[DFT-PBEsol] Pb₂Sn₂S₃Se (space group Pm, #6): incompressibility = 55 GPa
[PET-OMAD-S (machine-learned potential)] LaYSc₂Au₄Al₄ (space group C2/m, #12): incompressibility = 92 GPa
[PET-OMat-S (machine-learned potential)] Ba₂CrSbO₆ (space group Fm-3m, #225): incompressibility = 139 GPa
[DFT-HSE06] Cs₂Zn₂SnTe₄ (space group C2/m, #12): incompressibility = 21 GPa
[PET-OMat-S (machine-learned potential)] SrHSI (space group P6₃mc, #186): incompressibility = 19 GPa
[SevenNet-0 (machine-learned potential)] Ta₂Nb₄CN₂ (space group C2, #5): incompressibility = 272 GPa
[MACE-MPA-0 (machine-learned potential)] TiFe₄Pd (space group F-43m, #216): incompressibility = 161 GPa
[DFT-PBEsol] Sr3Lu2Ag2O5Se2 (space group I4/mmm): incompressibility = 86 GPa